Simulation summary

Compound	Space group	System	Functional	Remark	Result
Ti5Co3	P4/mmm	at 3 GPa	r2SCAN	-	magnetic moment per atom 0.24 μB/atom
CuSnSb	F-43m, cubic	-	r2SCAN	-	a 6.516 Å; ρ 7.298 g/cm^3; mean distance to the closest neighbouring atom 2.822 Å
HfZr2PtAu2Al3	Amm2, orthorhombic	-4.5% (001) biaxial strain	rSCAN	-	density of states N(E) averaged over approximately E_F ± 0.2 eV 0.314 states/eV per atom
Ir3Rh3Pt2Al8	Fmm2, orthorhombic	Fmm2-type order, 71% pairs of dissimilar atoms	PBEsol	-	E_f -0.99 eV/atom
PtInGa	P4/nmm	-	PET-OMat-S (machine-learned potential)	-	elastic tensor component C44 21.76 GPa; ν_VRH 0.380; polycrystalline P-wave velocity 3.393 km/s; v_t (polycrystal) 1.491 km/s; Debye temperature from elastic wave velocities 183.6 K
C6H12N2PdS4	P-1, triclinic	-1% (100) biaxial strain	r²SCAN+rVV10	doubtful	electron band mass 5.40 mₑ
ordered PbCdS0.5Se1.5	Cm, monoclinic	-	B3PW91	-	computed smallest direct gap 1.664 eV
SrAl2P2	P63/mmc, hexagonal	-	SCAN0	-	optical absorption threshold at 10 per micron 3.072 eV; reflectivity at 589 nm 25.33 %; n at 589 nm 3.027; Im(ñ) at 589 nm 0.000; n at 193 nm 2.049; Im(ñ) at 193 nm 2.850
AuH	P63mc, hexagonal	-	r2SCAN	doubtful	softest optical mode frequency at q = 0 (negative if unstable) -95.08 1/cm
CaPbMo2O8	I-4	-	r2SCAN	-	hole effective mass (harmonic mean over directions) 1.865 mₑ; median energy of optical transitions 7.335 eV
Zn2La3YO8	Amm2, orthorhombic	-	WC	-	computed E_g 0.67 eV
TaPd6Bi	P4/mmm, tetragonal	-	rev-vdW-DF2	-	volume per atom 16.7 Å^3/atom
Cd5Hg2Te7	R3m, rhombohedral	-	MACE-MPA-0 (machine-learned potential)	-	E_f -0.41 eV/atom
Ba2IrO6	Fm-3m, cubic	-	r²SCAN+SOC	-	density of states N(E) averaged over approximately E_F ± 0.2 eV 0.609 states/eV per atom
Fe13Ge3	Pm-3m, cubic	ε_[111] = +1.5%, uniaxial	PBEsol	-	volume per atom 11.2 Å^3/atom
BaGe3Te4	Pm, monoclinic	-	HSE06	-	computed smallest direct gap 0.886 eV
MnPtNi4	Cmmm, orthorhombic	-	mBEEF	-	magnetic moment per atom 1.17 μB/atom
LiRu3C	Pm-3m, cubic	with the lattice vectors of LiFe3C	SevenNet-l3i5 (machine-learned potential)	-	polycrystalline P-wave velocity 9.220 km/s; v_t (polycrystal) 3.959 km/s; Debye temperature from elastic wave velocities 604.0 K
TiPdSi	P63mc, hexagonal	-	optB88-vdW	-	E_f -0.68 eV/atom
ordered Ba2.5Sr0.5LaIn4	I4/mmm, tetragonal	-	r2SCAN	-	a 5.885 Å; cell parameter along the c axis 33.29 Å; ρ 5.675 g/cm^3; mean distance to the closest neighbouring atom 3.539 Å
C7H5BrO2	P21	-	LDA	-	computed E_g 2.34 eV
Lu3Ru2Zn4	C2/m, monoclinic	-	PBEsol	-	compression modulus 99 GPa
ordered Mg0.5Cd0.5TlF3	P4/mmm, tetragonal	pressurized to 12 GPa	GLLB-SC	-	computed E_g 6.13 eV
Cs4CrS4	I-42m, tetragonal	-	MS2	-	magnetic moment per atom 0.22 μB/atom